Computed values

orthorhombic Mn₃O₂Te (Ibam, orthorhombic) by r2SCAN -> ΔH_f -1.36 eV/atom